Hg3TeI4 in Cc | HSE06 | valence band complexity factor Nv*K* from HSE06: 0.8 | mh* in the lightest direction (HSE06): 0.66 m_0 | largest principal hole effective mass (HSE06): 1.94 m_0 | smallest HSE06 direct gap between the top two valence bands near the band edge: 0.07 eV | assured p-type complexity factor at the HSE06 level: 0.8 | assured HSE06 hole DOS effective mass: 1.02 m_0
BeRe2O8 in P-3m1 | HSE06 | valence band complexity factor Nv*K* from HSE06: 1.9 | mh* in the lightest direction (HSE06): 2.20 m_0 | smallest HSE06 direct gap between the top two valence bands near the band edge: 0.06 eV | assured p-type complexity factor at the HSE06 level: 1.6 | assured HSE06 hole DOS effective mass: 3.44 m_0 | average in-plane hole effective mass (HSE06): 2.20 m_0
ReAlSi in I4mm | HSE06 | valence band complexity factor Nv*K* from HSE06: 2.2 | mh* in the lightest direction (HSE06): 0.23 m_0 | largest principal hole effective mass (HSE06): 5.97 m_0 | smallest HSE06 direct gap between the top two valence bands near the band edge: 1.15 eV | assured p-type complexity factor at the HSE06 level: 2.2 | assured HSE06 hole DOS effective mass: 0.58 m_0
MgZn2As2 in P-3m1 | HSE06 | valence band complexity factor Nv*K* from HSE06: 0.9 | mh* in the lightest direction (HSE06): 0.65 m_0 | largest principal hole effective mass (HSE06): 0.86 m_0 | smallest HSE06 direct gap between the top two valence bands near the band edge: 0.03 eV | assured p-type complexity factor at the HSE06 level: 0.9 | assured HSE06 hole DOS effective mass: 0.65 m_0
ZnGa2SnN4 in I-4 | HSE06 | valence band complexity factor Nv*K* from HSE06: 3.0 | mh* in the lightest direction (HSE06): 0.92 m_0 | largest principal hole effective mass (HSE06): 0.95 m_0 | smallest HSE06 direct gap between the top two valence bands near the band edge: 0.01 eV | assured p-type complexity factor at the HSE06 level: 3.0 | assured HSE06 hole DOS effective mass: 1.95 m_0
PdSi64 in P-43m | HSE06 | valence band complexity factor Nv*K* from HSE06: 6.3 | mh* in the lightest direction (HSE06): 0.39 m_0 | largest principal hole effective mass (HSE06): 0.39 m_0 | smallest HSE06 direct gap between the top two valence bands near the band edge: 0.00 eV | assured p-type complexity factor at the HSE06 level: 3.9 | assured HSE06 hole DOS effective mass: 1.11 m_0
red HgI2, carriers: both | HSE06 | valence band complexity factor Nv*K* from HSE06: 0.8 | assured p-type complexity factor at the HSE06 level: 0.8 | smallest HSE06 direct gap between the top two valence bands near the band edge: 0.20 eV | averaged effective mass of the heavier carrier type with the HSE06 hybrid functional: 0.63 m_0
ZnInPTe in R3m, carriers: both | HSE06 | valence band complexity factor Nv*K* from HSE06: 1.1 | assured p-type complexity factor at the HSE06 level: 1.1 | smallest HSE06 direct gap between the top two valence bands near the band edge: 0.09 eV